Calculated properties

Within r2SCAN, BaO in P63/mmc is found to have a crystallographic density Dx of 6.08 g/cm³, an energy above the lowest-energy combination of other phases of 11 meV/atom and an E_coh of 5.19 eV atom⁻¹. In the lab, BaO (Fm-3m) shows a cohesive energy of 984 kJ/mol (heats of formation). In the lab, BaO (cubic, Fm-3m) shows a density of 5.992 g/cm³ (single crystal, 298 K).
BaLuHO2 in P3221 was studied in r2SCAN, where its crystallographic density Dx equals 7.27 g/cm³, its energy above the lowest-energy combination of other phases equals 0 meV/atom and its E_coh equals 5.57 eV atom⁻¹.